Calculated properties

With r2SCAN+SOC, we obtain for HfV₆Ge₆ (101̄1) in P6/mmm (3.9 Å slab) (remark: doubtful: it includes the strain energy of another functional's geometry) an E_surf of 1.73 J/m2. Calculations on Ta₅Mo₃ (010) in C2/m (4.8 Å slab) with DFT (PBEsol) yield an E_surf of 3.34 J/m2. With SCAN, we obtain for hexagonal lithium iodate (101̄0) (14.0 Å slab) (remark: doubtful: it includes the strain energy of another functional's geometry) an E_surf of 0.53 J/m2. With r2SCAN meta-GGA, we obtain for wurtzite aluminium arsenide (112̄0) in P6₃mc (10.0 Å slab) an E_surf of 0.79 J/m2. Calculations on SrAuBiSe₃ (010) in P2₁/m (12.2 Å slab) with PET-MAD-S 1.6+D3(BJ) (machine-learned potential) yield an E_surf of 0.55 J/m2. Calculations on Ti₄Al₃ (0001) in P6₃/m (11.2 Å slab) with HSE06 hybrid DFT (remark: doubtful: it includes the strain energy of another functional's geometry) yield an E_surf of 1.96 J/m2. With HSE06 hybrid DFT, we obtain for YPd₃Au₄ (100) in I4/mmm (4.1 Å slab) (remark: doubtful: it includes the strain energy of another functional's geometry) an E_surf of 1.18 J/m2. With r2SCAN+SOC, we obtain for La₂Cu₂Ga (100) in Immm (8.6 Å slab) (remark: doubtful: it includes the strain energy of another functional's geometry) an E_surf of 1.01 J/m2. With DFT (PBEsol), we obtain for KPbP (112̄0) in P6₃mc (4.1 Å slab) an E_surf of 0.39 J/m2. With SOGGA, we obtain for the (100) surface of MoAl in P4/nmm (6.4 Å film) an E_surf of 2.94 J/m2. Calculations on In₃GaAl₂N₆ (100) in C2 (5.0 Å slab) with r2SCAN meta-GGA yield an E_surf of 1.95 J/m2. With DFT-LDA, we obtain for ordered InAs₀.₅Sb₀.₅ (100) in P4/nmm (11.3 Å slab) (remark: doubtful: it includes the strain energy of another functional's geometry) an E_surf of 0.51 J/m2. With DFT (PBEsol), we obtain for the (010) surface of Mg2NiGa3 in Cmcm (8.5 Å film) an E_surf of 1.20 J/m2. With r2SCAN meta-GGA, we obtain for La₂Pd₆B (0001) in R3̄m (5.1 Å slab) an E_surf of 0.94 J/m2. With PET-OMat-S (machine-learned potential), we obtain for SnMoO₄ (110) in I4₁md (4.7 Å slab) (remark: not the ground state) an E_surf of 0.70 J/m2. With DFT (PBEsol), we obtain for the (101) surface of Zr2TiGa2 in P4/mbm (5.0 Å film) an E_surf of 2.02 J/m2.